Calculated properties

r²SCAN run on (001) YB2C4 surface (space group Cmmm, No. 65) finished: E_vac − E_F = 2.48 eV
GGA-PBEsol run on YB2C2 (space group P4/mbm, No. 127) finished: electrical resistivity due to phonon scattering at 300 K along the least resistive direction = 14.58 uOhm cm, ratio of the largest to the smallest principal resistivity = 1.02, phonon-limited electrical resistivity at 77 K from the Ziman formula = 1.00 uOhm cm, phonon-limited temperature coefficient of resistivity α (300 K) = 0.476 % per K, Drude relaxation time at 300 K = 12.3 fs, Drude plasma frequency ω_p from PBEsol = 5.19 eV